With r2SCAN+U+rVV10, we obtain for Rb₂NbVBr₆ (space group P-3m1) a formation enthalpy of -1.4 eV per atom.